{"formula": "bare Cu(111) versus methylated amorphous SiO2 (a model of SiOCH), with 2.8 Si-CH3 and 1.4 OH per nm²", "case": "initial uptake of bis(cyclopentadienyl)dimethylhafnium with no inhibitor, precursor at 10 Pa", "xc": "transition-state theory on optB88-vdW//r²SCAN+rVV10 (no better than guessing on published processes)", "remark": "r2SCAN+rVV10 missed its lab check on sticking probabilities; first steps on ideal surfaces, not a film's selectivity; one patch of a glass that a learned potential made; the limits are for a further step that takes 1 s or no time; the slab may have a lower form; this approach missed its lab check on selectivity; uptake on Cu(111) may be too high", "lower limit of log_10[R_uptake(Cu(111))/R_uptake(SiOCH)] at 150 °C": -8.1, "lower limit of log_10[R_uptake(Cu(111))/R_uptake(SiOCH)] at 250 °C": -6.1, "lower limit of log_10[R_uptake(Cu(111))/R_uptake(SiOCH)] at 350 °C": -4.7, "upper limit of log10 of the uptake rate on Cu(111) over that on SiOCH at 150 °C": -4.2, "upper limit of log10 of the uptake rate on Cu(111) over that on SiOCH at 250 °C": -3.2, "upper limit of log10 of the uptake rate on Cu(111) over that on SiOCH at 350 °C": -2.5}